{"formula": "a free-standing (100) film of 6 cation layers cut from polar orthorhombic (Pca21) Hf0.5Zr0.5O2", "case": "polar axis c, Hf and Zr in alternate planes, 1×2 cell, bare, doped with 1 Ge for Hf per 51 Å² cell, dopants in the second cation layer at the face with the lower vacuum level before doping", "xc": "r2SCAN on r2SCAN+rVV10 geometries", "remark": "the same calculation in r2SCAN+rVV10 missed its lab check; includes the doped film's leaving its phase with the dopants in the middle", "segregation energy from the film's middle (negative if favorable) [eV per Ge]": -0.057}